We ran LDA on HfCu₃ (Pm-3m) and found that its average DOS within approximately ±0.4 eV of the Fermi level is 0.985 states/eV per atom.

When CoCuF₄ (Cmmm) (SL with (m, n) = (1, 1)) is calculated with PBEsol, the average DOS within approximately ±0.4 eV of the Fermi level is 0.741 states/eV per atom, the near-EF spin polarization is -88.65 % and the largest local magnetic moment (spin contribution) is 2.820 μB.